{"formula": "Ba2TiSnO6", "sg": "Fm-3m", "case": "Pb substituting for Sn, 1 in 4", "xc": "r2SCAN", "unit cell dimension a [Å]": 8.169, "⟨d⟩ from the doped site to its 6 NNs [Å]": 2.146, "relative change in volume per atom [%]": 1.366}
{"formula": "CdSe", "case": "(110) film, about 8 Å thick", "xc": "PBEsol", "unit cell dimension a [Å]": 3.979, "unit-cell edge length b [Å]": 5.627, "avg. NN distance r_NN [Å]": 2.652, "thickness excluding van der Waals radii [Å]": 6.199}
{"formula": "ordered Si₂.₅Ge₀.₅C₂", "sg": "Cm", "case": "As substitutional on C (site 3 of 4), 1 in 12", "xc": "r2SCAN", "unit cell dimension a [Å]": 10.98, "unit-cell edge length b [Å]": 3.242, "lattice constant c [Å]": 8.093, "⟨d⟩ from the doped site to its 4 NNs [Å]": 2.291, "relative change in volume per atom [%]": 5.111}
{"formula": "GeBiSb3Te7", "sg": "P3m1", "case": "Br substituting for Te (site 5 of 7), 3.57% Br", "xc": "rev-vdW-DF2", "unit cell dimension a [Å]": 4.346, "lattice constant c [Å]": 23.57, "⟨d⟩ from the doped site to its 6 NNs [Å]": 3.159, "relative change in volume per atom [%]": 0.192}
{"formula": "MoSnS₄", "sg": "P6̄m2", "xc": "rev-vdW-DF2", "unit cell dimension a [Å]": 3.386, "lattice constant c [Å]": 12.08}
{"formula": "Ti₅CN₄", "sg": "R3̄m", "case": "Zr substitutional on Ti (site 1 of 3), 6.67% Zr", "xc": "PBEsol", "unit cell dimension a [Å]": 3.007, "lattice constant c [Å]": 36.83, "⟨d⟩ from the doped site to its 6 NNs [Å]": 2.185, "relative change in volume per atom [%]": 1.967}
{"formula": "VTiO₄", "sg": "Pmn2₁", "xc": "PBE", "unit cell dimension a [Å]": 3.749, "unit-cell edge length b [Å]": 5.949, "lattice constant c [Å]": 8.914, "theoretical density [g/cm³]": 2.720, "avg. NN distance r_NN [Å]": 1.807, "mean bond length at the V site for 5-fold coordination [Å]": 1.875}
{"formula": "GeSi₅", "sg": "P3m1", "xc": "PBE", "unit cell dimension a [Å]": 3.887, "lattice constant c [Å]": 19.27}
{"formula": "ordered Zr₀.₂₅Ti₀.₇₅N", "sg": "C2/m", "case": "Pb substitutional on Ti (site 1 of 2), 8.33% Pb", "xc": "PBEsol", "unit cell dimension a [Å]": 10.17, "unit-cell edge length b [Å]": 3.093, "lattice constant c [Å]": 5.379, "⟨d⟩ from the doped site to its 6 NNs [Å]": 2.358, "relative change in volume per atom [%]": 4.457}
{"formula": "ordered Zr₀.₅Hf₀.₅Si", "sg": "P2₁/m", "xc": "PBEsol", "unit cell dimension a [Å]": 5.240, "unit-cell edge length b [Å]": 3.766, "lattice constant c [Å]": 6.884, "theoretical density [g/cm³]": 7.969, "avg. NN distance r_NN [Å]": 2.577, "conventional-cell β [degrees]": 90.20}
{"formula": "HgMgSi₂O₆", "sg": "R3", "xc": "PBEsol", "unit cell dimension a [Å]": 4.863, "lattice constant c [Å]": 14.48, "theoretical density [g/cm³]": 6.332, "avg. NN distance r_NN [Å]": 1.858, "mean bond length at the O site for 2-fold coordination [Å]": 1.813}
{"formula": "MoSnSi", "sg": "P3212", "case": "Bi substituting for Sn, 1 in 9", "xc": "PBEsol", "unit cell dimension a [Å]": 4.927, "lattice constant c [Å]": 7.015, "⟨d⟩ from the doped site to its 10 NNs [Å]": 2.874, "relative change in volume per atom [%]": 1.448}